First-principles data

[ωB97M-V//ωB97X-D3(BJ)] gaseous Co(acac)(C4H6)⁻, quartet, anion of: (acetylacetonato)(butadiene)cobalt (remark: a ground state's spin is unsure): ΔE_elec (doublet − quartet) = 0.10 eV